Calculated properties

At the r2SCAN level, a free-standing 1.17 nm thick (010) film of NiSi [Pnma] (7 atomic layers, with 3.5 F atoms/nm² adsorbed in an ordered layer on the top face, 300 K, current along [001]) (remark: not checked against measurements) shows a ballistic conductance per unit width for a Fermi level shift of -0.2 eV of 5.64 G₀/nm, a ballistic conductance per unit width for a Fermi level shift of -0.1 eV of 6.14 G₀/nm, a ballistic conductance per unit width for a Fermi level shift of +0.1 eV of 6.36 G₀/nm and a ballistic conductance per unit width for a Fermi level shift of +0.2 eV of 5.38 G₀/nm. At the r²SCAN+rVV10 level, a 6-atom Zn cluster on Ru(0001) (lowest heaped or upright form) shows a r_min(Zn-Zn) within the cluster of 2.47 angstrom, a shortest bond length to surface Ru of 2.54 angstrom, a q_B(cluster) of 0.76 e, a net Hirshfeld spin moment of the cluster of 0.0 μB and an energy to detach the cluster from the support with its shape held frozen (positive if bound) of 10.62 eV. At the optB88-vdW//rev-vdW-DF2 level, the reaction NH* + O* → OH* + N* on Si-terminated CoSi2(111) precovered with 5.4 SiCl per nm² (1.12 nm² cell) (remark: the same calculation in rev-vdW-DF2 missed its lab check on clean surfaces' barriers; only an estimate, as no saddle converged; the top lies below the separated reactants or products) shows a difference in gas-referenced transition-state energy between the covered and clean surfaces (covered − clean) of -0.12 eV. At the CCSD(T)//ωB97X-D3(BJ) level, the gas-phase ion-pair formation e⁻ + GeMe2F → GeMeF⁺ + CH3⁻ + e⁻ (remark: not checked against measurements) shows a 0 K thermochemical limit for the reaction of 10.68 eV. At the r²SCAN+rVV10 level, t-phase ZrO2 (P42/nmc) with 18.8% Fe (cation-site basis) and 4.69% compensating O vacancies (O-site basis) (stress-free, one quasi-random Zr26Fe6O61 cell) (remark: not checked against measurements; the tetragonal cell is distorted, and is tetragonal only on average) shows a bulk modulus (Voigt–Reuss–Hill average) of 190 GPa and a G_H of 69 GPa. At the LAK + Landauer transport level, the fcc Cu Σ9 (221)[1-10] symmetrical tilt grain boundary containing Zn (substituting for Cu, 5.21 solute atoms per nm²) (remark: the same calculation in r2SCAN missed its lab check on pure metals' clean boundaries; may not be converged) shows an excess specific resistance relative to the clean boundary of 0.022 fΩ m², an area-specific resistance of 0.276 fΩ m², an average electron reflection coefficient of 23.9 % and an areal Landauer conductance of 0.8657 ×10¹⁵ S/m². According to dielectric-dependent range-separated hybrid r²SCAN, Au adatom defect on a suspended 1T-PtSe2 monolayer (remark: depends on the cell's size; such values missed their lab check) has a (0/1-) thermodynamic transition level above the valence band edge of 1.81 eV, a (0/1-) thermodynamic transition level below the conduction band edge of 0.66 eV and a position of the 0/-1 defect transition level relative to E_vac of -4.63 eV. According to r²SCAN with a full core hole, an O atom (neighbours Ga at 1.95 Å (which has 5 O), In at 2.11 Å (6 O), In at 2.16 Å (6 O)) in amorphous In-Ga oxide (In:Ga = 1:1) (defect-free, quenched sample 4, 1 eV broadening, energy scale calibrated to ZnO's measured peak) (remark: not checked against measurements; a learned potential made the glass) has a X-ray absorption cross-section σ at O K-edge peak 1 of 3 of 1.02 Mb, a maximum cross-section σ_max of O K-edge absorption peak 2 of 3 of 0.88 Mb and an O K-edge XANES peak cross-section (peak 3 of 3) of 0.34 Mb. At the ωB97M-V//r²SCAN+rVV10 level, the reaction O-AlEt2* + NH3 → O-AlEt(NH2)* + C2H6 (co-reactant's ligand exchange; following O-H* + AlEt3 → O-AlEt2* + C2H6; the grafted Al is bonded to one O and one OH of the surface) on α-cristobalite SiO2(101) with single silanols (one OH per surface Si) at 4.9 per nm² (1.63 nm² cell) (remark: not checked against measurements) shows a reactant adsorption energy (negative if bound) of -1.00 eV, an overall reaction energy, from separated reactants to separated products of -0.47 eV, an energy of the separated products relative to the separated reactants, at the best site found of -1.22 eV, an E(adsorbed products) − E(separated reactants), before desorption of -0.81 eV and a ΔE_des of the gaseous product of 0.34 eV. According to r²SCAN+rVV10, a coherent rutile TiO2/SiO2 multilayer with periodic (101) stacking (1 and 3 cation planes in turn, stress-free, space group P21, the ideal rutile cell's axes) (remark: not checked against measurements) has a length of lattice vector a of 4.253 angstrom, a unit cell parameter b of 4.272 angstrom, a lattice parameter c of 2.764 angstrom, a V_cell/Z of 25.11 Å^3 and a largest absolute difference between a cell angle and 90° of 0.5 degrees. At the ωB97M-V//ωB97X-D3(BJ) level, the gas-phase ion-pair formation e⁻ + SnHCl2 → SnHCl⁺ (rearranged) + Cl⁻ + e⁻ (remark: not checked against measurements) shows a 0 K thermochemical limit for the reaction of 7.35 eV. At the transition-state theory on PBEsol with r²SCAN+rVV10's prefactor level, one oxygen atom adsorbed on the bare (0001) face of β-phase Si3N4 (remark: the same calculation in r2SCAN+rVV10 missed its lab check on barriers; the surface is metastable, as it has a lower form) shows a hopping rate per path in the easiest direction at 25 °C of 7.2e-12 s⁻¹, a hopping rate per path in the easiest direction at 100 °C of 5e-07 s⁻¹, a hopping rate per path in the easiest direction at 250 °C of 0.17 s⁻¹ and a hopping rate per path in the easiest direction at 400 °C of 190 s⁻¹.